Computed values

Q: What does r²SCAN give for trigonal Li₂Na₄O (space group P-3m1)?
A: The net magnetic moment is 0.00 μB per atom.

Q: What does r²SCAN+rVV10 give for cubic HgMg₃Se₄ (space group P-43m)?
A: The net magnetic moment is 0.00 μB per atom.

Task: estimate the r²SCAN result for trigonal OsLa₄CI₂ (space group P-3m1).
Answer: net magnetic moment 0.00 μB per atom

Task: estimate the r²SCAN result for ScVC2 (space group P-6m2).
Answer: net magnetic moment 0.00 μB per atom

Task: estimate the r²SCAN result for rhombohedral Mg₆Sc₂N (space group R-3m) (remark: the magnetic order is undecided).
Answer: net magnetic moment 0.09 μB per atom

Q: What does r²SCAN give for Ba2Hg(BO3)2 (space group C2/c)?
A: The net magnetic moment is 0.00 μB per atom.

Task: estimate the r²SCAN+rVV10 result for triclinic HgTl₂S₂ (space group P-1).
Answer: net magnetic moment 0.00 μB per atom

Q: What does r²SCANh give for trigonal WTaNaO₆ (space group P3)?
A: The net magnetic moment is 0.00 μB per atom.

Q: What does PBEsol give for tetragonal ReNbTa (space group I4mm)?
A: The net magnetic moment is 0.00 μB per atom.

Task: estimate the r²SCAN result for rhombohedral NbTaN₃ (space group R-3).
Answer: net magnetic moment 0.00 μB per atom

Task: estimate the r²SCAN+U result for Ni10Si2AsO16 (space group R-3m) (remark: the magnetic order is undecided).
Answer: net magnetic moment 0.26 μB per atom

Q: What does r²SCAN give for cubic PdLi₂Si (space group F-43m)?
A: The net magnetic moment is 0.00 μB per atom.